Simulation summary

methylated amorphous SiO2 as a model for SiOCH, with 2.8 Si–CH3 nm⁻² and 1.4 OH nm⁻², bis(cyclopentadienyl)ruthenium adsorbed on a full inhibitor layer of butylphosphonic acid (bound by BuPO3H2 + OH* → PC4H10O3* + H2O; 0.7 per nm²), simulation cell cross-section 1.45 nm² / HSE06-D3(BJ)//r2SCAN+rVV10 (remark: not checked against measurements; one patch of a glass that a learned potential made; the slab may have a lower form) / molecular ΔE_ads (negative for binding) -0.85 eV